GeSb2Te4 (R3m) by r2SCAN+SOC (remark: The undoped crystal's own electrons and holes change the coefficient by 10 μV/K or more up to 10¹⁹ per cm³ at 300 K, up to 10²⁰ at 600 K and up to 10²⁰ at 900 K, and the second set's often at heavier doping and lower temperature too. Those values hang on the overlap, and on giving electrons and holes the same relaxation time. r2SCAN can close a real gap. HSE06 gives these bands no gap) → intrinsic Seebeck coefficient at 300 K with DOS scattering 3 μV/K, intrinsic Seebeck coefficient at 600 K with DOS scattering 2 μV/K, intrinsic Seebeck coefficient at 900 K with DOS scattering 8 μV/K
Mg3Cu2Zn2P4 (P-3m1) by HSE06+SOC → intrinsic Seebeck coefficient at 300 K with DOS scattering 69 μV/K, intrinsic Seebeck coefficient at 600 K with DOS scattering 67 μV/K, intrinsic Seebeck coefficient at 900 K with DOS scattering 69 μV/K